Simulation summary

At the r²SCAN level, the H interstitial near the interfaces of a HfO$_2$/SiO$_2$/Si(110) gate stack (Δz = 0.6 Å into Si from interface 1 (top (110) face, Si against SiO$_2$), 1 Si bonded in the +1 state, 1 Si in the -1 state) (remark: one site in one model; one charge is only metastable; the same calculation in HSE06 missed its lab check) shows an E$_t$ − E$_v$ (+1/0), Si of 0.95 eV.

According to HISS, B_Si + H near the SiO$_2$/Si(001) interface (in the silicon, 0.6 Å away from interface 1) (remark: one site in one model; a metastable level in HSE06; the same calculation in HSE06 missed its lab check) has an E$_t$ − E$_v$ (-1/-2), Si of 1.30 eV.

According to r²SCAN, nitrogen vacancy (V_N) in the vicinity of the Si$_3$N$_4$/Si(111) interface (within a-Si$_3$N$_4$, 4.5 Å beyond interface 1, first shell of 3 Si) (remark: one site in one model; a metastable level in HSE06; the same calculation in HSE06 missed its lab check) has an E$_t$ − E$_v$ (+1/0), Si of 0.24 eV.

At the TASK level, the H interstitial near the interfaces of a Hf$_{0.5}$Zr$_{0.5}$O$_2$/SiO$_2$/Si(001) gate stack (first SiO$_2$/Hf$_{0.5}$Zr$_{0.5}$O$_2$ interface (no. 2), 2.3 Å into the amorphous Hf$_{0.5}$Zr$_{0.5}$O$_2$, 1 O bonding in the +1 charge state, 2 Hf bonding in the -1 charge state) (remark: one site in one model; one charge is only metastable; includes a wider rearrangement of the stack; the H stays a proton, with its electrons on the stack's own atoms; the same calculation in HSE06 missed its lab check) shows an E$_t$ − E$_v$ (0/-1), Si of -0.43 eV.